Computed values

| Crystal | Symmetry | Theory | Mass density [g/cc] | Mean distance to the closest neighbouring atom [Å] | Length of lattice vector a [Å] | Unit-cell edge length b [Å] | Lattice parameter c [Å] | Angle β between the conventional lattice vectors a and c [degrees] |
|---|---|---|---|---|---|---|---|---|
| monoclinic CdSr₃CaO₅ | Cm | DFT-r2SCAN | 5.232 | 2.441 | 11.71 | 3.557 | 8.670 | 119.5 |